First-principles data

1. [Cu(CN)3]²⁻(aq), trigonal planar, singlet, ligand bound by 3 C; ligand, in any protonation state: cyanide: B3LYP-D4/C-PCM with no outer waters Cu-C(ligand) coordination bond length 1.971 Å
2. aqueous [Cu(CN)(H2O)4]⁺, square pyramidal, doublet, ligand bound by 1 C; ligand, in any protonation state: cyanide: B3LYP-D4/C-PCM with no outer waters Cu-C(ligand) coordination bond length 1.961 Å, d_min(Cu–OH2) 2.037 Å, maximum Cu–O(water) bond length 2.263 Å